Simulation summary

According to RPBE//rev-vdW-DF2, atomic F adsorbed on Mo(111) (remark: the same calculation in rev-vdW-DF2 missed its lab check) has an adsorption energy ΔE$_{ads}$ (exothermic negative) of -5.02 eV and a formation energy relative to HF(g) and H$_2$(g) of -1.34 eV.
According to ωB97M-V//r²SCAN+rVV10, H2O adsorbed on Si(111), with one H on each top Si atom (coverage 0.87 per nm², intact) (remark: not checked against measurements) has an adsorbate binding energy E$_b$ (more negative = stronger binding) of -0.11 eV.
According to HSE06-D3//r²SCAN+rVV10, CF4 adsorbed on Si0.5Ge0.5(100), with OH on each dimer's Si and H on its Ge, on alternate sides of the row (coverage 0.82 per nm², intact) (remark: not checked against measurements; one random arrangement of the alloy) has an adsorbate binding energy E$_b$ (more negative = stronger binding) of -0.16 eV.
At the RPBE-D3//r²SCAN+rVV10 level, Si(OEt)4 adsorbed on bare monoclinic HfO2(-111) (coverage 0.76 per nm², intact) (remark: not checked against measurements) shows an adsorbate binding energy E$_b$ (more negative = stronger binding) of -2.52 eV.
At the vdW-DF2 level, Ga(acac)3/Cu(111) (bare surface) (coverage 0.67 per nm², intact) (remark: the same calculation in r2SCAN+rVV10 missed its lab check) shows an adsorbate binding energy E$_b$ (more negative = stronger binding) of -0.62 eV.
According to ωB97M-V//r²SCAN+rVV10, ClF$_3$/m-ZrO$_2$(-111) (clean surface) (coverage 0.75 per nm², intact) (remark: not checked against measurements; at best metastable, as a reacted form is lower in r2SCAN+rVV10) has an adsorbate binding energy E$_b$ (more negative = stronger binding) of -1.36 eV.
According to rev-vdW-DF2//r²SCAN+rVV10, SiH3(NMe2) adsorbed on bare AlN(10-10) (coverage 1.08 per nm², intact) (remark: not checked against measurements; at best metastable, as a reacted form is lower in r2SCAN+rVV10) has an adsorbate binding energy E$_b$ (more negative = stronger binding) of -1.96 eV.
According to optB88-vdW//rev-vdW-DF2, SiF$_3$N(CH$_3$)$_2$ adsorbed on Ni-terminated δ-Ni$_2$Si(100) (axes b < a < c) (remark: the same calculation in rev-vdW-DF2 missed its lab check) has an adsorption energy ΔE$_{ads}$ (exothermic negative) of -1.18 eV and a formation energy with gas-phase CH$_4$, NH$_3$, SiH$_4$, HF and H$_2$ molecules as reference of -3.96 eV.
According to r²SCAN+rVV10, CF2 adsorbed on a free monolayer of h-BN (coverage 0.74 per nm², intact) (remark: not checked against measurements) has an adsorbate binding energy E$_b$ (more negative = stronger binding) of -0.21 eV.
At the rev-vdW-DF2//r²SCAN+rVV10 level, Hf(NEtMe)4 adsorbed on amorphous Si3N4 with 4.3 NH2 and 4.3 NH per nm² (coverage 0.43 per nm², intact) (remark: not checked against measurements; partly dissociated, with a bond stretched by over 18%; one small patch, and a learned potential made the glass; the surface is metastable, as it has a lower form; a bond of the surface opens) shows an adsorbate binding energy E$_b$ (more negative = stronger binding) of -1.14 eV.
At the RPBE-D3//r²SCAN+rVV10 level, adsorbed TaF$_5$ on hydroxylated anatase-TiO$_2$(001), 4.7 terminal OH/nm² (coverage 0.78 per nm², intact) (remark: not checked against measurements; partly dissociated, with a bond stretched by over 18%; the real surface's reconstruction is left out; counts from the monomer, though the vapour can be largely dimers; a bond of the surface opens) shows an adsorbate binding energy E$_b$ (more negative = stronger binding) of -1.34 eV.
At the RPBE-D3//r²SCAN+rVV10 level, AlH3(NEtMe2) adsorbed on hydroxylated α-Al2O3(0001), with 15.3 bridging OH per nm² (coverage 0.73 per nm², intact) (remark: not checked against measurements) shows an adsorbate binding energy E$_b$ (more negative = stronger binding) of -1.03 eV.
At the optB88-vdW//rev-vdW-DF2 level, cyclo[CH$_2$CH$_2$CH$_2$CHCH](ads) on Ru(10-15) (remark: the same calculation in rev-vdW-DF2 missed its lab check) shows an adsorption energy ΔE$_{ads}$ (exothermic negative) of -1.91 eV and a formation energy relative to CH$_4$(g) and H$_2$(g) of 2.89 eV.
At the r²SCAN+rVV10 level, octafluorocyclobutane adsorbed on TiN(111), with a full layer of O in the places of the next N, and H on one O in three (coverage 1.08 per nm², intact) (remark: not checked against measurements; an idealized termination) shows an adsorbate binding energy E$_b$ (more negative = stronger binding) of -0.49 eV.
According to rev-vdW-DF2, MoF$_6$ adsorbed on Co(0001) precovered with 1 ML H in fcc hollows (coverage 1.19 per nm², intact) (remark: not checked against measurements) has an adsorbate binding energy E$_b$ (more negative = stronger binding) of -0.49 eV.
At the r²SCAN+rVV10//rev-vdW-DF2 level, C$_2$H$_6$ adsorbed on the Co/Si termination of CoSi(100) (remark: the same calculation in rev-vdW-DF2 missed its lab check; the slab's lower magnetic state isn't used) shows an adsorption energy ΔE$_{ads}$ (exothermic negative) of -0.45 eV and a formation energy relative to CH$_4$(g) and H$_2$(g) of 0.35 eV.
According to r²SCAN+rVV10//rev-vdW-DF2, Al(N(CH3)2)2(CH3) adsorbed on Al-terminated Al3Ta(110) (remark: the same calculation in rev-vdW-DF2 missed its lab check) has an adsorption energy ΔE$_{ads}$ (exothermic negative) of -3.10 eV and a formation energy relative to Al(s), CH$_4$(g), NH$_3$(g) and H$_2$(g) of 1.38 eV.
At the HSE06-D3//r²SCAN+rVV10 level, C$_2$H$_2$ adsorbed on the α-cristobalite SiO$_2$ (101) surface (4.9 single silanols nm⁻²) (coverage 0.61 per nm², intact) (remark: the same calculation in r2SCAN+rVV10 missed its lab check; at best metastable, as a reacted form is lower in r2SCAN+rVV10) shows an adsorbate binding energy E$_b$ (more negative = stronger binding) of -0.38 eV.
At the RPBE//rev-vdW-DF2 level, HF/RuSi(110) (CsCl-type, Ru/Si-terminated) (remark: the same calculation in rev-vdW-DF2 missed its lab check) shows an adsorption energy ΔE$_{ads}$ (exothermic negative) of -0.05 eV.
At the rev-vdW-DF2 level, AlH(CH3)2 adsorbed on Al-terminated θ-CuAl2(001) precovered with 2.2 acac per nm² (1.83 nm² cell, acac: acetylacetonate) (remark: this method missed its lab check on clean surfaces; the surface itself rearranges; the layer rearranges into a lower form than its reference) shows an adsorption energy ΔE$_{ads}$ (exothermic negative) of -1.42 eV.
At the vdW-DF2 level, BuSH adsorbed on W(110), with half a layer of O in threefold hollows (2×1) (coverage 0.88 per nm², intact) (remark: not checked against measurements; at best metastable, as a reacted form is lower in r2SCAN+rVV10) shows an adsorbate binding energy E$_b$ (more negative = stronger binding) of -0.80 eV.
According to r²SCAN+rVV10//rev-vdW-DF2, ZrF4 adsorbed on Si-terminated ZrSi2(021) (axes c < a < b) (remark: the same calculation in rev-vdW-DF2 missed its lab check) has an adsorption energy ΔE$_{ads}$ (exothermic negative) of -1.50 eV and a formation energy w.r.t. Zr(s) + HF(g) + H$_2$(g) of -8.11 eV.
At the RPBE//rev-vdW-DF2 level, CH$_3$F on the Ni/Si-terminated NiSi(010) surface (b < a < c setting) (remark: the same calculation in rev-vdW-DF2 missed its lab check) shows an adsorption energy ΔE$_{ads}$ (exothermic negative) of 0.11 eV and a formation energy w.r.t. CH$_4$(g) + HF(g) + H$_2$(g) of 1.32 eV.
At the rev-vdW-DF2 level, SiCl$_2$I$_2$ on the Si-terminated (110) surface of Mo$_3$Si (remark: this method missed its lab check) shows an adsorption energy ΔE$_{ads}$ (exothermic negative) of -2.15 eV and a formation energy with HCl(g), SiH$_4$(g), HI(g) and H$_2$(g) as reference species of -5.01 eV.
According to r²SCAN+rVV10, AlMe2Cl adsorbed on hydroxylated tetragonal SrTiO3(001), SrO-ended, with 3.3 OH that bridge two Sr and 3.3 lattice OH per nm² (coverage 0.83 per nm², intact) (remark: not checked against measurements; partly dissociated, with a bond stretched by over 18%; the real surface's reconstruction is left out; counts from the monomer, though the vapour can be largely dimers; the surface is metastable, as it has a lower form) has an adsorbate binding energy E$_b$ (more negative = stronger binding) of -3.21 eV.
At the r²SCAN+rVV10 level, N$_2$ on OH-terminated hexagonal La$_2$O$_3$(0001) with 10.0 OH per square nanometre (coverage 0.83 per nm², intact) (remark: not checked against measurements; one of several forms of this termination; the surface is metastable, as it has a lower form) shows an adsorbate binding energy E$_b$ (more negative = stronger binding) of -0.22 eV.
At the r²SCAN+rVV10 level, Al(CH3)2Cl/Ag(111) (clean surface) (coverage 0.87 per nm², intact) (remark: this method missed its lab check; counts from the monomer, though the vapour can be largely dimers) shows an adsorbate binding energy E$_b$ (more negative = stronger binding) of -1.05 eV.
At the r²SCAN+rVV10 level, SiMe3(NEt2) adsorbed on bare monoclinic WO3(001) (coverage 0.92 per nm², intact) (remark: not checked against measurements; the gap nearly closes, so it's sensitive to the cell and method; at best metastable, as a reacted form is lower in r2SCAN+rVV10) shows an adsorbate binding energy E$_b$ (more negative = stronger binding) of -1.07 eV.
According to r²SCAN+rVV10//rev-vdW-DF2, I2 on the Si-terminated (111) surface of NiSi$_2$ (remark: the same calculation in rev-vdW-DF2 missed its lab check) has an adsorption energy ΔE$_{ads}$ (exothermic negative) of -0.95 eV and a formation energy relative to HI(g) and H$_2$(g) of -0.85 eV.
At the optB88-vdW//rev-vdW-DF2 level, the ring fragment cyclo[CH$_2$CH$_2$CH$_2$CH$_2$CHCH] bound to the Si-terminated (111) surface of C54-type TiSi$_2$ (remark: the same calculation in rev-vdW-DF2 missed its lab check) shows an adsorption energy ΔE$_{ads}$ (exothermic negative) of -0.86 eV and a formation energy relative to CH$_4$(g) and H$_2$(g) of 4.36 eV.
At the r²SCAN+rVV10//rev-vdW-DF2 level, Ni(CO)$_4$ adsorbed on the C$_2$H$_5$-precovered (2.1 nm⁻²), Al/Ni-terminated NiAl(110) surface (0.94 nm² cell) (remark: the same calculation in rev-vdW-DF2 missed its lab check on clean surfaces; an adsorbed state may be short-lived) shows an adsorption energy ΔE$_{ads}$ (exothermic negative) of -2.23 eV.
At the vdW-DF2 level, B$_2$H$_6$ on clean RuAl(110) (coverage 1.00 per nm², intact) (remark: the same calculation in r2SCAN+rVV10 missed its lab check; at best metastable, as a reacted form is lower in r2SCAN+rVV10) shows an adsorbate binding energy E$_b$ (more negative = stronger binding) of -0.38 eV.